Computed values

| Compound | Symmetry | System | Method | Remark | Result |
|---|---|---|---|---|---|
| amorphous InGaZnO4 of low density (4.75 g/cm³) | - | O atom (bonded to 3 Ga at 1.87 to 1.90 Å), defect-free, quenched sample 6 | HSE06 on r2SCAN geometries | such values missed their lab check; a learned potential made the glass | ¹⁷O C_Q 6.03 MHz |
| orthorhombic ScSi (201) | Cmcm | axes: 4.0 × 9.9 × 3.7 Å | optB88-vdW//rev-vdW-DF2 | not checked against measurements | surface formation energy 1.7 J/m^2 |
| Zr replacing Al at the 180° (11-20) DW in wurtzite-phase AlN | - | inversion boundary with armchair structure, defects carrying charge +1, one in each 107 Å² of the wall plane | PBEsol on r2SCAN+rVV10 geometries | not checked against measurements; uncorrected for its images' field, which can attract the wall | binding energy of the defect to the domain wall, positive for attraction 0.061 eV; magnitude of the defect energy difference between the two domains 0.000 eV |
| polar orthorhombic (Pca21) Hf0.5Zr0.5O2 with Mg on 3.12% of the cation sites and compensating vacancies on 1.56% of the O sites | - | (001) film at -3% biaxial strain, one quasi-random Zr16Hf15MgO63 cell, uniform polarization reversal with oxygen crossing the cation planes, through Pbcm | DFT (PBEsol) | not checked against measurements | polarization switching barrier 101.9 meV per formula unit; ΔE between final and initial polarization states, E_final − E_initial, with dopants kept on their original sites 0.7 meV per formula unit; half of the polarisation reversal 2P_s along the c-axis 64.7 μC cm⁻² |
| clean α-Al2O3(0001) surface | - | reaction H2 → H* + H* (dissociative adsorption), surface cell area 1.37 nm² | transition-state theory on HSE06-D3(BJ)//r2SCAN+rVV10 | r2SCAN+rVV10 missed its lab check on barriers | log10 of the reaction rate per free site in s⁻¹ from the gas at 1 Torr and 100 °C -3.9; log10 of the reaction rate per free site in s⁻¹ from the gas at 1 Torr and 200 °C -2.4; log10 of the reaction rate per free site in s⁻¹ from the gas at 1 Torr and 300 °C -1.3; log10 of the reaction rate per free site in s⁻¹ from the gas at 1 Torr and 400 °C -0.6; log10[k(100 °C)/s⁻¹], starting from the adsorbed state 1.8; log10[k(200 °C)/s⁻¹], starting from the adsorbed state 3.9 |
| H-terminated Si(001)-(2×1) with a subsurface C neighbour (one atom, just below the reaction site) | - | reaction SiCl2(g) + H* → SiHCl2* (insertion in a surface bond) at a surface Si atom, surface cell area 2.36 nm² | RPBE//r2SCAN+rVV10 | not checked against measurements | E_a (relative to the adsorbed state) 0.43 eV; ΔE_TS with reactants at infinite separation as reference 0.81 eV; reverse reaction barrier 1.83 eV; maximum uphill energy along the reaction pathway, from any state to any later one 0.81 eV |
| beta-Ga2O3 | - | O(i) defect, lowest formation energy configuration for each q | HSE06 hybrid DFT | not checked against measurements | trace of the relaxation volume tensor for q = -2, E_F at the VBM 9.8 Å3; V_rel (q = -2, E_F = CBM) -5.0 Å3; sensitivity of the defect formation energy to biaxial tensile strain in the (001) plane, charge state -2, electron chemical potential at the VBM -89 meV/%; ∂E_form/∂ε for [100] uniaxial loading with free lateral relaxation, tensile strain positive, charge -2, Fermi energy at the VBM 102 meV/% |
| the reaction CH3CH* → CH3* + CH* on Si-terminated C49-TiSi2(021) (axes a < c < b) | - | - | rev-vdW-DF2 | not checked against measurements | reaction energy with each species adsorbed separately -0.86 eV |